NaLiNb2O6 (R3, rhombohedral) by GGA-PBEsol -> θD from the mean sound velocity 519.6 K
Ru4PdNi3Si4 (Pm, monoclinic), neutral Pd antisite on the Si site (next to 2 Ni, 2 Pd and 5 Ru), supercell of 24 atoms by GGA-PBEsol -> near-Fermi-level density of states (DOS, window half-width ≈ 0.4 eV) 0.818 states/eV per atom
MgReN2 (P63/mmc, hexagonal), (11-20)-oriented surface, film 7.2 angstroms in thickness by r²SCAN -> vacuum work function 4.33 eV
CoCu (C2/m, monoclinic), (100)-oriented surface, film 8.1 angstroms in thickness by AM05 -> vacuum work function 4.78 eV
VTaC2 (R-3m, rhombohedral) by GGA-PBE -> E_f -0.55 eV atom⁻¹
Mo3CrN4 (P-3m1, trigonal), (10-10)-oriented surface, film 4.9 angstroms in thickness by r²SCAN (remark: doubtful) -> near-Fermi-level density of states (DOS, window half-width ≈ 0.2 eV) 0.500 states/eV per atom
AuAg (Pmmn, orthorhombic), (010)-oriented surface, film 8.1 angstroms in thickness by revPBE -> vacuum work function 4.36 eV
Y2Zr2O7 pyrochlore by PW91 (remark: doubtful: it includes the strain energy of another functional's geometry) -> E_f -3.59 eV atom⁻¹; vs lab value: Y2Zr2O7 (Fm-3m): formation enthalpy = -985.18 kcal/mol (298 K)
NiCu (C2/m), (100) surface, 16.2 Å film by GGA-PBEsol -> surface energy σ 1.99 J/m²
Fe6Co4NiPd (I4/mmm) by PET-OMat-S (machine-learned potential) -> V/N 11.9 Å^3/atom
Pt3PdBi3Sb5 (P1, triclinic) by MACE-MPA-0 (machine-learned potential) -> E_f -0.36 eV atom⁻¹
WMoSi4, (100)-oriented slab, ~8 Å thick ({001} of the parent tetragonal lattice) by GGA-PBEsol -> length of lattice vector a 3.201 Å, lattice constant b 6.401 Å, nearest-neighbor distance averaged over all atoms 2.538 Å, thickness between the outermost atoms 6.323 Å
SnPtS4 (P2/m, monoclinic), freestanding sheet, 2 layers thick by rev-vdW-DF2 -> ionization potential (IP) 6.36 eV
Al4Zr2C5 (R-3m, rhombohedral), neutral C vacancy defect (next to 5 Al), supercell of 33 atoms by GGA-PBEsol -> near-Fermi-level density of states (DOS, window half-width ≈ 0.4 eV) 0.086 states/eV per atom
WMoTe4, substitutional Bi on the Te site (next to 2 Mo and 1 W) in a sheet, substituted fraction x = 1/24 by r²SCAN -> length of lattice vector a 3.559 Å, lattice constant b 6.166 Å, thickness between the outermost atoms 3.817 Å, average bond length at the dopant site (3 nearest neighbors) 2.865 Å, per-atom area change ΔA/A0 -0.158 %
Ge3Si (P3m1), Al substituting for Ge (site 5 of 9), 1 in 27 by RPBE (remark: doubtful: it includes the strain energy of another functional's geometry) -> substitutional energy 0.25 eV